Calculated properties

When Zn2(OH)4·5H2O [P1] is calculated with r2SCAN+rVV10, the net spin moment is 0.00 μ_B/atom.
We ran r2SCAN+rVV10 on Cs$_{2}$Zn$_{3}$TeS$_{3}$ [C2/m, No. 12] and found that its net spin moment is 0.00 μ_B/atom.
When CuAu(CN)2 [P6/mmm] is calculated with DFT (PBEsol), the net spin moment is 0.00 μ_B/atom.
When the copper vanadium oxide CuV$_{3}$O$_{7}$ [C2, No. 5] is calculated with DFT (PBE), the net spin moment is 0.18 μ_B/atom.
When the potassium platinum bromide K$_{2}$PtBr$_{5}$ [P-1, No. 2] is calculated with DFT (r2SCAN), the net spin moment is 0.00 μ_B/atom.
When chalcopyrite CuAlS2 [I-42d] is calculated with hybrid DFT (HSE06), the net spin moment is 0.00 μ_B/atom.
We ran DFT (r2SCAN) on the copper manganese vanadium oxide CuMnVO$_{4}$ [Imma, No. 74] and found that its net spin moment is 0.00 μ_B/atom.
We ran DFT (r2SCAN) on Mg2ZnN2 [I4/mmm] and found that its net spin moment is 0.00 μ_B/atom.
We ran r2SCAN+U on the potassium copper manganese fluoride K$_{2}$CuMnF$_{6}$ [P4/mbm, No. 127] and found that its net spin moment is 0.40 μ_B/atom.
When the copper manganese oxide CuMnO$_{3}$ [P-1, No. 2] is calculated with hybrid DFT (HSE06), the net spin moment is 0.40 μ_B/atom.
We ran DFT (PBE) on elemental mercury [P6$_{3}$/mmc, No. 194] and found that its net spin moment is 0.00 μ_B/atom.
When MgHfCu [P4/nmm] is calculated with DFT (PBE), the net spin moment is 0.00 μ_B/atom.
When Hg3AsSe4Cl [P63mc] is calculated with rev-vdW-DF2, the net spin moment is 0.00 μ_B/atom.
We ran r2SCAN+rVV10 on the rubidium lithium chloride Rb$_{2}$LiCl$_{3}$ [Cmcm, No. 63] and found that its net spin moment is 0.00 μ_B/atom.
We ran optB86b-vdW on PdSi$_{2}$Se$_{5}$ [Cm, No. 8] and found that its net spin moment is 0.00 μ_B/atom.
When the scandium rhodium germanide Sc$_{4}$Rh$_{3}$Ge$_{4}$ [C2/m, No. 12] is calculated with DFT (r2SCAN), the net spin moment is 0.00 μ_B/atom.